Calculated properties

Task: estimate the DFT-r2SCAN result for MgRh₃Zn₂ in P4/mmm, No. 123.
Answer: atomic volume 13.8 Å3/atom

Q: What does DFT-r2SCAN give for Ba₃Ga(BO₃)₃ in R3̄, No. 148?
A: The ab-plane effective electron mass is 0.87 m_0 and the electron effective mass along c is 0.65 m_0.